| Formula | Space group | Case | Functional | Remark | Result |
|---|---|---|---|---|---|
| cubic Y2O3 | Ia-3 | N on O's site next to Si on Y's site, charge +2, C1 symmetry, local vibrational mode: the 3rd highest of 5, mainly a stretch of O-Si | r2SCAN meta-GGA | its lab check passed, but had no case like this | isotopic shift Δν in the harmonic approximation (³⁰Si relative to ²⁸Si at the Si atom of the defect) -8.2 cm⁻¹; ¹⁶O → ¹⁸O isotope shift of the harmonic frequency for an O atom 1.68 Å from the defect Si atom -22.5 cm⁻¹ |
| 4H-SiC | P63mc | Mg on Si's site, 4H polytype, charge +1, C3v symmetry, local vibrational mode: the highest of 3, mostly of atoms other than the defect's Mg, 2-fold degenerate, in a phonon gap | r2SCAN meta-GGA | its lab check passed, but had no case like this | Δω<sub>harm</sub> (²⁴Mg → ²⁶Mg at the defect Mg) -1.3 cm⁻¹ |
| wurtzite GaN | P63mc | Cd on Ga's site next to interstitial Be, charge +1, C1 but nearly Cs symmetry, local vibrational mode: the highest of 7, mainly a stretch of N-Be | r2SCAN meta-GGA | - | change in harmonic vibrational frequency upon ¹⁵N labeling of one ¹⁴N located 1.60 Å from the Be of the defect -7.6 cm⁻¹ |
| HfZrO<sub>4</sub> | Pc | C atom occupying an O lattice site, polar orthorhombic phase, Hf and Zr in alternate (001) planes, charge +3, at a 4-fold site of O, C1 symmetry, local vibrational mode: the highest of 2 | r2SCAN meta-GGA | its lab check passed, but had no case like this | harmonic isotopic shift Δν relative to ¹²C on ¹³C labeling of the defect's C atom -24.6 cm⁻¹ |
| wurtzite AlN | - | N–N complex (N<sub>i</sub>–N<sub>i</sub>), charge 0, C1 symmetry, local vibrational mode: the 2nd highest of 3, mainly a stretch of N-N | r2SCAN meta-GGA | - | harmonic wavenumber shift Δν for double ¹⁵N-for-¹⁴N substitution of the defect's two nitrogen atoms -23.8 cm⁻¹; harmonic mode shift Δν on ¹⁵N labelling of one ¹⁴N site 1.39 Å away from the defect N -12.7 cm⁻¹ |